We ran r2SCAN on La3In2 (P4/mbm) and found that its states at the Fermi level per eV per atom of its element (La 5d) is 1.05, its states at the Fermi level per eV per atom of its element (La 4f) is 0.091, its states at the Fermi level per eV per atom of its element (In 5s) is 0.016 and its states at the Fermi level per eV per atom of its element (In 5p) is 0.65.
We ran r2SCAN on TiVPd (P4/nmm) and found that its states at the Fermi level per eV per atom of its element (Ti 3d) is 0.95, its states at the Fermi level per eV per atom of its element (V 3d) is 0.92 and its states at the Fermi level per eV per atom of its element (Pd 4d) is 0.19.
We ran r2SCAN on HfZr2 (Pnma) and found that its states at the Fermi level per eV per atom of its element (Hf 5d) is 0.59 and its states at the Fermi level per eV per atom of its element (Zr 4d) is 0.65.
We ran r2SCAN on chromium monogermanide (P213) and found that its states at the Fermi level per eV per atom of its element (Cr 3d) is 0.51, its states at the Fermi level per eV per atom of its element (Ge 4s) is 0.040 and its states at the Fermi level per eV per atom of its element (Ge 4p) is 0.14.
We ran r2SCAN on FeCoAlSi (Pmmm) and found that its states at the Fermi level per eV per atom of its element (Fe 3d) is 0.21, its states at the Fermi level per eV per atom of its element (Co 3d) is 0.16, its states at the Fermi level per eV per atom of its element (Al 3p) is 0.044 and its states at the Fermi level per eV per atom of its element (Si 3p) is 0.050.
We ran r2SCAN on AgPd2Se4 (Fd-3m) and found that its states at the Fermi level per eV per atom of its element (Ag 4d) is 0.087, its states at the Fermi level per eV per atom of its element (Pd 4d) is 0.60 and its states at the Fermi level per eV per atom of its element (Se 4p) is 0.53.
When LaCuZn11 (C2/m) is calculated with r2SCAN, the states at the Fermi level per eV per atom of its element (La 5d) is 0.70, the states at the Fermi level per eV per atom of its element (La 4f) is 0.078, the states at the Fermi level per eV per atom of its element (Cu 3d) is 0.070 and the states at the Fermi level per eV per atom of its element (Zn 3d) is 0.006.
We ran r2SCAN on Sr2AlRhO6 (Fm-3m) and found that its states at the Fermi level per eV per atom of its element (Sr 4d) is 0.045, its states at the Fermi level per eV per atom of its element (Al 3p) is 0.010, its states at the Fermi level per eV per atom of its element (Rh 4d) is 1.27 and its states at the Fermi level per eV per atom of its element (O 2p) is 0.24.
We ran r2SCAN on Sr2Cu3P4 (Ibam) and found that its states at the Fermi level per eV per atom of its element (Sr 4d) is 0.092, its states at the Fermi level per eV per atom of its element (Cu 3d) is 0.14 and its states at the Fermi level per eV per atom of its element (P 3p) is 0.33.
We ran r2SCAN on Fe3Si4 (C2/m) and found that its states at the Fermi level per eV per atom of its element (Fe 3d) is 0.47 and its states at the Fermi level per eV per atom of its element (Si 3p) is 0.14.
We ran r2SCAN+rVV10 on BaCuS3 (P21) and found that its states at the Fermi level per eV per atom of its element (Ba 5d) is 0.11, its states at the Fermi level per eV per atom of its element (Cu 3d) is 0.66 and its states at the Fermi level per eV per atom of its element (S 3p) is 0.57.
We ran r2SCAN on Ti3Ni (Pm-3n) and found that its states at the Fermi level per eV per atom of its element (Ti 3d) is 0.90 and its states at the Fermi level per eV per atom of its element (Ni 3d) is 0.32.
When Sb3O2S3 (I4/mmm) is calculated with r2SCAN+rVV10, the states at the Fermi level per eV per atom of its element (Sb 5s) is 0.007, the states at the Fermi level per eV per atom of its element (Sb 5p) is 0.008, the states at the Fermi level per eV per atom of its element (O 2p) is 0.008 and the states at the Fermi level per eV per atom of its element (S 3p) is 0.015.
We ran r2SCAN+rVV10 on Ag3TiSe4 (P-43m) and found that its states at the Fermi level per eV per atom of its element (Ag 4d) is 0.38, its states at the Fermi level per eV per atom of its element (Ti 3d) is 0.15 and its states at the Fermi level per eV per atom of its element (Se 4p) is 0.85.
We ran r2SCAN on Nb4InSiC2 (P-6m2) and found that its states at the Fermi level per eV per atom of its element (Nb 4d) is 0.62, its states at the Fermi level per eV per atom of its element (In 5s) is 0.002, its states at the Fermi level per eV per atom of its element (In 5p) is 0.11, its states at the Fermi level per eV per atom of its element (Si 3p) is 0.31 and its states at the Fermi level per eV per atom of its element (C 2p) is 0.066.
We ran r2SCAN on LaMg11In (C2/m) and found that its states at the Fermi level per eV per atom of its element (La 5d) is 1.07, its states at the Fermi level per eV per atom of its element (La 4f) is 0.098, its states at the Fermi level per eV per atom of its element (In 5s) is 0.049 and its states at the Fermi level per eV per atom of its element (In 5p) is 0.40.